Calculated properties

* amorphous WO3 with 4.1 OH per nm² (a model of tungsten's native oxide) versus methylated amorphous SiO2 (a model of SiOCH), with 2.8 Si-CH3 and 1.4 OH per nm², initial uptake of bis(ethylcyclopentadienyl)ruthenium after the inhibitor trimethoxy(propyl)silane (100 Pa; a full layer wherever it stays), precursor at 10 Pa: transition-state theory on HSE06-D3(BJ)//r²SCAN+rVV10 (no better than guessing on published processes) (remark: r2SCAN+rVV10 missed its lab check on sticking probabilities; first steps on ideal surfaces, not a film's selectivity; one patch of a glass that a learned potential made; the limits are for a further step that takes 1 s or no time; the slab may have a lower form; this approach missed its lab check on selectivity; uptake on SiOCH may be too high; uptake on oxidised W is rough) lower limit of log10 of the uptake rate on oxidised W over that on SiOCH (150 °C) -14.6, upper limit of log10 of the uptake rate on oxidised W over that on SiOCH (150 °C) -11.3